First-principles data

Task: estimate the SOGGA11 result for Y2WMoSi2C (space group Cm) (uniaxial strain ∥ [001]: +2%).
Answer: theoretical VBM–CBM gap 0.0 eV

Task: estimate the DFT-HSE06 result for Nb3Pt2 (space group I4/mmm).
Answer: theoretical VBM–CBM gap 0.0 eV

Q: What does vdW-DF-C09 give for PbSn2ZnS4 (space group P2/m)?
A: The theoretical VBM–CBM gap is 0.0 eV.

Q: What does GLLB-SC give for a sheet of SnZnSe2?
A: The theoretical VBM–CBM gap is 2.5 eV.